ZnMoTeO6 (space group #18) / r2SCAN+D4 / E_form -1.71 eV/atom
CaNH (space group P4/nmm) / rev-vdW-DF2 / E_form -0.76 eV/atom
ZnSnN2 (space group Pmc21) / r2SCAN+rVV10 / E_form -0.15 eV/atom
LiSnSb (space group #216) / r²SCAN / E_form -0.21 eV/atom
LiRaF3 (space group #166) / r2SCAN+rVV10 / E_form -3.78 eV/atom
LiIr2Sb (space group Fm-3m) / r²SCAN / E_form -0.26 eV/atom
rhombohedral Pb2ScTaO6 / r²SCAN / E_form -2.60 eV/atom
Ba2B3S6F (space group #174) / HSE06 / E_form -1.42 eV/atom
CaZn4O5 (space group #82) / HSE06 / E_form -1.78 eV/atom
EuCoO3 (space group #74) / r²SCAN / E_form -2.23 eV/atom
CaRhH2 (space group #123) / r²SCAN / E_form -0.62 eV/atom
SmTcPO (space group #129) / r²SCAN / E_form -2.08 eV/atom
Pd5CdTe2 (space group #139), no spin / r²SCAN / E_form -0.35 eV/atom
BaB2S4 (space group #97) / r²SCAN / E_form -1.12 eV/atom
In3Sb2Te3 (space group #166) / r2SCAN+rVV10 / E_form -0.13 eV/atom
Rb2KTiOF5 (space group I4) / r²SCAN / E_form -3.29 eV/atom
Sn2NbS2 (space group #160) / r²SCAN / E_form -0.70 eV/atom
MoO3 (space group #26) / r²SCAN / E_form -2.06 eV/atom; vs measured: MoO3 (orthorhombic, Pnma): formation enthalpy -745 kJ/mol (298 K)
NaTl3F4 (space group #166) / GGA-PBE / E_form -1.91 eV/atom
PtTeS (space group #156) / r2SCAN+rVV10 / E_form -0.38 eV/atom
RbPbBO3 (space group #143) / r²SCAN / E_form -1.94 eV/atom
Sr3Ag2Ge2Te (space group #194) / r²SCAN / E_form -0.84 eV/atom
Tl2BiF5 (space group #42) / vdW-DF-cx / E_form -2.06 eV/atom
LiDyO2 (space group #14) / r²SCAN / E_form -3.19 eV/atom